- Ge, Oᵢ–B_Ge, at the measured lattice, charge -1, atom: O with 1 B at 1.37 Å and 1 Ge at 1.79 Å, part of the defect: HSE06 ΔSCF on r²SCAN geometries (remark: such values missed their lab check; one k-point can split like atoms by about 0.3 eV) ΔEB(O 1s) relative to O_i (q = 0) 0.26 eV
- amorphous InGaZnO₄ (a-InGaZnO₄), In atom (bonded to 5 O; to 4 O without the defect; 3.68 Å from the defect) at interstitial H (charge -1; as H on metal; nearest metals Ga at 1.8 Å, In at 1.9 Å, Ga at 2.7 Å, Zn at 3.0 Å and In at 3.1 Å): HSE06 on r²SCAN geometries (remark: such values missed their lab check, which had only other elements; a learned potential made the glass; usually not the lowest form at this charge) ¹¹⁵In quadrupolar coupling constant C_Q -196 MHz
- amorphous SiO2 with 4.1 Si-CH3 per nm², etch step (*O)3Si(CH3) + HF(g) + HF(g) → (*O)3SiF + CH4(g) + HF(g) (HF replacing CH3, with a second HF as the proton's relay), at the Si that starts bonded to O at 1.62, O at 1.64, O at 1.67 and C at 1.85 Å, whose 1.85 Å bond breaks, 1.45 nm² cell: HSE06-D3(BJ)//r²SCAN+rVV10 (remark: one patch of a glass that a learned potential made; one site of one small amorphous model) calculated thin-slab energy gap before the reaction step, taking surface states into account 6.96 eV, highest occupied level of the slab relative to the vacuum level before reaction -7.94 eV, lowest unoccupied level of the slab relative to the vacuum level before reaction -0.98 eV, calculated HOMO–LUMO gap of the thin slab at the transition state, including surface states 6.86 eV
- wurtzite-structure GaN with 8.33% of its cation sites occupied by Lu, (0001) film at +1% biaxial strain, one quasi-random Ga44Lu4N48 cell, uniform polarization reversal through the layered hexagonal structure: r²SCAN+rVV10 mean anion–cation relative displacement 1.223 Å, path-averaged dynamical charge of the anion -3.01 e
- β-Si₃N₄(0001) with surface group densities of 6.0 nm⁻² (OH) and 6.0 nm⁻² (NH), inhibitor layer of trimethoxy(propyl)silane (bound by Si(nPr)(OMe)3 + H* → SiC5H13O2* + CH4O), 1.50 nm² cell: ωB97M-V//r²SCAN+rVV10 (remark: r2SCAN+rVV10 missed its lab check on layers' densities and losses; the slab has a lower form; this layer may not form) full-layer coverage, until sites run out or further molecules gain over 0.5 eV less than the first 2.0 molecules per nm²
- Si-Si oxidation step for Si in HCl/H₂O₂/H2O solution (cluster model: Si(SiH₃)₂(OH)-SiH₃), 3 further explicit waters, etchant at 1 mol/L, its parts already together, multistep oxidation: LC-ωPBE-D3(BJ)/SMD//B3LYP-D4 (remark: this method missed its lab check) G_rel of the reactant complex (RC) at 25 °C, with the infinitely separated reactants set to zero 18.9 kJ/mol, relative Gibbs energy of TS1 (Si-O bond forming and H transfer, 25 °C, separated reactants taken as zero) 106.9 kJ/mol, ΔG(INT) vs. separated reactants (adduct, 25 °C) 105.1 kJ/mol, Gibbs free energy of TS2 (Si–O bond formation, Si–Si and O–O bond cleavage, 2 H transfers) relative to the separated reactants at 25 °C 135.4 kJ/mol, free energy of the product complex with respect to the isolated reactants at 25 °C -502.7 kJ/mol
- monoclinic HfO₂ in P2₁/c, monoclinic, Sn_Hf–C_O, charge +2, at a 3-fold site of O, C1 symmetry: DFT-r2SCAN mean separation of the defect's carbon atom from 2 neighbouring oxygen atoms 1.415 Å, total spin magnetic moment 0 μ_B
- a free-standing (100) film of 6 cation layers cut from θ (C2/m) Al2O3, indexed on a 11.8 × 2.9 × 5.6 Å cell, at -2% biaxial strain, bare: LDA on r²SCAN+rVV10 geometries (remark: not checked against measurements) surface energy γ (mean of both faces, relative to the equally strained crystal) 0.84 J/m2, energy relative to the bulk α (corundum, R-3c) phase without strain 279.9 meV per cation, energy of the equally strained crystal that it was cut from relative to the bulk α (corundum, R-3c) phase without strain 143.1 meV per cation, abs(E_vac(top face) − E_vac(bottom face)) 0.00 eV
- diamond cubic Si in Fd-3m, Pt on Si's site next to interstitial F, charge 0, C1 but nearly Cs symmetry, atom: the defect's F, with 2 Si as neighbours: DFT-r2SCAN highest single-atom vibrational wavenumber with all other atoms frozen 494 cm⁻¹, Einstein wavenumber along the intermediate principal axis (all other atoms fixed) 140 cm⁻¹, ν̃_E (softest axis, all other atoms fixed) 124 cm⁻¹
- reaction MoO2(acac)2* → MoO(acac)2* + O* on Mo(321), acac: acetylacetonate: RPBE//rev-vdW-DF2 (remark: the barrier may be far too high, as the path may not begin at the reactant's lowest pose) reaction barrier measured from the adsorbed reactant 1.45 eV, transition-state energy referenced to the vapor-phase reactant -1.83 eV
- single Fe atom on freestanding 1H-WSe₂ monolayer with an Se divacancy formed by removing the top and bottom Se atoms of one column: r²SCAN+rVV10 (remark: this method missed its lab check) binding energy at the most stable site, relative to the free atom (positive = bound) 3.44 eV, relative energy of the permeation transition state (reference: isolated atom) -1.52 eV, energy change on moving one Fe atom from the bulk to its most stable site 1.45 eV, energy of the penetration transition state referenced to bulk Fe 3.36 eV, ΔE at the most stable site, relative to an adatom on the defect-free sheet -2.15 eV, energy at the top of the pass-through path measured from the adatom state on the pristine monolayer -0.24 eV
- Ir(111) with one fcc-bound O atom per four top-layer Ir atoms (2×2 periodicity), surface Ir atom (bonded to H and 9 Ir; 1.2 Å below the adsorbate-free surface's top heavy atom; one of 3 alike) beside intact adsorbed GaEt3, coverage 0.98 per nm²: r²SCAN on r²SCAN+rVV10 geometries (remark: at best metastable, as a reacted form is lower) initial-state Bader charge of Ir (no core hole) -0.03 e, Bader charge on core-ionised Ir, counting the hole's positive charge -0.18 e